Calculated properties

NbBS (R3̄m) was studied in r2SCAN+rVV10, where its formation energy equals -1.06 eV per atom. A statistically disordered mixed crystal of Hf₀.₁₁₁Zr₀.₈₈₉Se₂ (P3̄m1) was studied in r2SCAN+rVV10, where its formation energy equals -1.57 eV per atom. Within r2SCAN+rVV10, a statistically disordered mixed crystal of Ag₀.₈₇₅Cu₀.₁₂₅InSe₂ (I4̄2d) is found to have a formation energy of -0.50 eV per atom. zirconium molybdate (C2/c) was studied in r²SCAN, where its formation energy equals -2.54 eV per atom.